Computed values

* intermetallic Cu$_2$Al$_3$ (space group P-3m1), substitutional Sn on the Cu site, sublattice concentration 1/12: DFT (LDA) (remark: doubtful: it includes the strain energy of another functional's geometry) ΔE$_{sub}$ 2.7 eV
* intermetallic MoIr$_3$ (space group P6$_3$/mmc), substitutional Si on the Ir site, sublattice concentration 1/18: hybrid DFT (HSE06) density of states within about 0.4 eV of the Fermi energy 0.499 states/eV per atom
* Cs$_2$Te$_3$ (cesium telluride) (space group Cmc2$_1$), (110) facet, 13.7-Å-thick slab: HSE06@PBE CBM depth below vacuum 3.0 eV
* CoPt2Ni4 (space group P-1): DFT (r2SCAN) density of states within about 0.4 eV of the Fermi energy 1.041 states/eV per atom, spin polarization near the Fermi level -69.91 %, max. atomic spin moment m$_s$ 2.062 μ_B
* CuGa$_5$O$_8$ (copper gallium oxide) (space group F-43m): DFT (PBEsol) density of states within about 0.4 eV of the Fermi energy 0.446 states/eV per atom, spin polarization near the Fermi level -14.17 %, max. atomic spin moment m$_s$ 0.112 μ_B
* intermetallic AgAl$_7$ (space group P4/mmm), neutral vacancy on the Al sublattice (site 1 of 4), 32-atom simulation cell: v2-sregTM density of states within about 0.4 eV of the Fermi energy 0.382 states/eV per atom
* intermetallic V$_5$W$_2$Cr(100) surface (space group I4/mmm), 8.5-Å-thick slab: DFT (r2SCAN) mean NN distance 2.490 angstrom, extent of the slab's atomic coordinates along the surface normal 6.324 angstrom, minimum distance between any two atoms 2.364 angstrom
* Mo$_2$C (molybdenum carbide) (space group P-31m), substitutional Hf on the Mo site, sublattice concentration 1/18: r2SCAN-L density of states within about 0.4 eV of the Fermi energy 0.625 states/eV per atom
* intermetallic CoNi$_5$ (space group P-6m2): PET-OMat-S (machine-learned potential) K$_0$ 198 GPa
* CdZn$_5$S$_4$Te$_2$ (space group P3m1), neutral vacancy on the Zn sublattice (site 5 of 5), 36-site supercell, all Δμ = 0 relative to the elemental phases: PET-MAD-S 1.6 (machine-learned potential) formation energy 3.9 eV
* KBaHgSb (potassium barium mercury antimonide) (space group F-43m), neutral Ba on the K site, 32-site supercell, all Δμ = 0 relative to the elemental phases: PBEsol+D3 (remark: doubtful) formation energy -0.4 eV
* Mn4Co3Ni (space group I4/mmm), (100) surface, 8.0 Å film: PET-OMat-S (machine-learned potential) specific surface energy 2.3 J m-2